Simulation summary

HSE06 predicts that As2LuO8Sc (space group I-4m2) has a V/N of 12.1 Å³ per atom.